Simulation summary

crystal & space group & functional & hole polaron level above the VBM [eV] & stabilisation energy of the self-trapped hole relative to the delocalised hole [eV] \\
\hline
YBiO2Br2 & P2_1/m, #11 & r²SCAN+rVV10 & 1.25 & 0.26 \\